Computed values

* Pd-In-Pb compound Pd₂InPb₃ (Fmm2): HSE06 ΔE_f -0.4 eV per atom
* HgMg₃S₃Te (R3m): LAK (remark: doubtful: it includes the strain energy of another functional's geometry) ΔE_f -1.1 eV per atom
* Mn5MoSi2 (P-4m2): PET-OMat-S (machine-learned potential) ΔE_f -0.3 eV per atom
* hafnium niobium zirconium sulfide (HfNbZrS₆) (R3): HSE06 (remark: doubtful: it includes the strain energy of another functional's geometry) ΔE_f -1.4 eV per atom
* lithium niobium ruthenium silicide (LiNbRuSi) (F-43m): r2SCAN ΔE_f -0.6 eV per atom
* Ta-Al compound Ta₄Al₃ (I4/mmm): PET-OMAD-S (machine-learned potential) ΔE_f -0.1 eV per atom
* calcium technetium fluoride (CaTcF₆) (Fm-3m): PET-MAD-S 1.6 (machine-learned potential) ΔE_f -2.9 eV per atom
* hafnium platinum tin sulfide (HfPtSnS₆) (Cm): PET-OMAD-S (machine-learned potential) (remark: doubtful: it includes the strain energy of another functional's geometry) ΔE_f -0.8 eV per atom
* K₂PbSnGeS₄ (Cm): MS2 (remark: doubtful: it includes the strain energy of another functional's geometry) ΔE_f -0.7 eV per atom
* CaZr4N5 (I4/m): PET-OMat-S (machine-learned potential) ΔE_f -1.7 eV per atom
* HgMoF6 (Fm-3m): PET-MAD-S 1.6 (machine-learned potential) (remark: doubtful: it includes the strain energy of another functional's geometry) ΔE_f -2.3 eV per atom
* Li₂InBS₄ (Ama2): PBEsol ΔE_f -0.8 eV per atom
* silver zinc aluminum selenide (AgZnAlSe₃) (Cm), ordered Cm structure with 57% unlike-atom pairs: PBEsol ΔE_f -0.6 eV per atom
* Cu3PTe4 (P-43m): SCAN (remark: doubtful: it includes the strain energy of another functional's geometry) ΔE_f 0.0 eV per atom
* Pu-In compound PuIn₃ (Pm-3m): OFR2 ΔE_f -0.4 eV per atom
* AgAu3In4O8 (R-3m): PBEsol ΔE_f -1.0 eV per atom
* W-Cr-Fe compound WCrFe (Imma): PET-OMat-S (machine-learned potential) ΔE_f 0.0 eV per atom
* Na₂TeCl₄Br₂ (I4/mmm): PBEsol ΔE_f -1.0 eV per atom
* ZrGaCd2 (I4/mmm): PBEsol ΔE_f -0.2 eV per atom
* zirconium chromium antimonide (ZrCrSb) (Pnma): HSE06 ΔE_f -0.5 eV per atom
* PtCo3Al (Imm2): PBEsol ΔE_f -0.3 eV per atom
* iridium cobalt silicide (IrCoSi) (P4/nmm): LDA ΔE_f -0.5 eV per atom
* copper gold gallium selenide (Cu₂AuGaSe₄) (I-42m): PET-MAD-S 1.6 (machine-learned potential) ΔE_f -0.3 eV per atom
* Fe-Co-Ni compound FeCo₄Ni₄ (I4/mmm): PBEsol ΔE_f 0.0 eV per atom
* PbAl2SnO6 (P4/mmm): HSE06 (remark: doubtful: it includes the strain energy of another functional's geometry) ΔE_f -1.9 eV per atom
* Li2C2N2SeS (P1), P1 order with 56% unlike pairs: r²SCAN+SOC (remark: doubtful: it includes the strain energy of another functional's geometry) ΔE_f -0.4 eV per atom
* Cd₂SeTe (P3m1): PET-OMAD-S (machine-learned potential) ΔE_f -0.5 eV per atom
* zirconium carbide (Zr₂C) (P-3m1): LDA ΔE_f -0.7 eV per atom
* Ti-Mo-Co compound Ti₄MoCo (Cmmm): LDA (remark: doubtful: it includes the strain energy of another functional's geometry) ΔE_f -0.2 eV per atom
* UAgSi (P63/mmc): SevenNet-l3i5 (machine-learned potential) ΔE_f 0.0 eV per atom
* Ta-Rh compound Ta₂Rh₃ (I4/mmm): r2SCAN (remark: doubtful: it includes the strain energy of another functional's geometry) ΔE_f -0.5 eV per atom
* Mn-Fe-Co-Zn compound Mn₈FeCoZn₂ (I4/mmm): PET-OMat-S (machine-learned potential) (remark: not the ground state) ΔE_f 0.0 eV per atom